Computed values

With mBEEF, we obtain for rhombohedral AlSe [R3m, #160] a calculated Eg (direct) of 2.942 eV.
With PBEsol, we obtain for orthorhombic Co2Si2TaTi [Amm2, #38] (-3.6% (010) biaxial strain) a lowest zone-center optical phonon frequency (negative if imaginary) of 95.54 cm⁻¹.
Calculations on tetragonal CuPdSnZn [I-4m2, #119] with HSEsol yield a volume per atom of 15.1 Å^3/atom.
With PBEsol, we obtain for Cs2CdHgSb2 [P-6m2] a G_VRH of 13.76 GPa, a Hill Young's modulus EH of 34.45 GPa, an elastic constant C11 of 60.76 GPa, an elastic constant C12 of 26.10 GPa, an elastic constant C13 of 7.81 GPa and an elastic constant C33 of 27.29 GPa.
With MN12-L, we obtain for Li4MgZn3As4 [P-43m] a me* of 0.21 m_0.
With MACE-MPA-0 (machine-learned potential), we obtain for tetragonal Cr3V2 [I4/mmm, #139] (+0.5% (110) biaxial strain) a volume per atom of 12.4 Å^3/atom.
With MACE-MPA-0 (machine-learned potential), we obtain for HfTi2Rh2NiAl3 [Amm2] an incompressibility of 153 GPa.
With r2SCAN, we obtain for trigonal Al4As3In2P3 [P3m1, #156] a crystallographic density Dx of 3.875 g/cc, an average nearest-neighbor distance of 2.428 Å, an a of 4.035 Å, a unit cell dimension c of 19.92 Å and an average In-site bond length (4 nearest neighbors) of 2.545 Å.